Computed values

At the MEAM (force field) level, hcp Ti (-0.5% uniaxial deformation along [11-20]) shows an E<sub>strained</sub> − E<sub>unstrained</sub> of 0.171 meV atom⁻¹ and an applied uniaxial stress (σ > 0 for tension) of -0.625 GPa. At the r2SCAN+D3(BJ) level, LaZnPO [R-3m] (-4.5% uniaxial deformation along [11-20]) shows an E<sub>strained</sub> − E<sub>unstrained</sub> of 18.43 meV atom⁻¹ and an applied uniaxial stress (σ > 0 for tension) of -7.200 GPa. At the DFT (r2SCAN) level, ordered Sn<sub>0.5</sub>Si<sub>0.5</sub>O<sub>2</sub> [I-4] (-3.6% uniaxial deformation along [100]) shows an E<sub>strained</sub> − E<sub>unstrained</sub> of 3.100 meV atom⁻¹ and an applied uniaxial stress (σ > 0 for tension) of -1.196 GPa. According to r2SCAN+D3(BJ), zinc-blende InP [F-43m] (shear strain of +5.4% between the [001] and [110] directions) has an E<sub>strained</sub> − E<sub>unstrained</sub> of 10.80 meV atom⁻¹ and a shear stress σ<sub>s</sub> of 2.526 GPa.